[GGA-PBE] Cr3GaO (space group Pm-3m): average volume per atom = 11.2 Å^3/atom
[r²SCAN] Si₇Ge (space group P4̄3m, no. 215), ε_biax = +1.2% in the (001) plane: mass density = 2.699 g/cm^3, average nearest-neighbor distance ⟨dNN⟩ = 2.374 Å, minimum distance from Ge to its nearest neighbors = 2.403 Å, longest Ge–neighbour distance in the first coordination sphere = 2.403 Å, relative change in the (001) interplanar spacing = -0.877 %
[PBE+D3(BJ)] CdBr₂ (cadmium bromide) (space group P3̄m1, no. 164): average volume per atom = 29.2 Å^3/atom
[PW91] Pt4Ge3 (space group C2/m): DOS within ~0.2 eV of EF = 0.389 states/eV per atom
[rSCAN] Ag₆ZnIn (space group P4/mmm, no. 123) (remark: doubtful: the k-mesh, or the interpolation on it, may be too coarse): DOS within ~0.2 eV of EF = 0.284 states/eV per atom
[mBJ] ScAl₅N₆ (space group C2/m, no. 12): harmonic mean of the directional hole effective masses = 0.615 m_0
[PET-OMat-S (machine-learned potential)] SnSi6C7 (space group R3m), -2% biaxial strain in the (0001) plane: average volume per atom = 10.9 Å^3/atom
[PET-OMat-S (machine-learned potential)] Ti₃IrSi₄ (space group Pm, no. 6), -3% axial strain in the [001] direction: average volume per atom = 14.4 Å^3/atom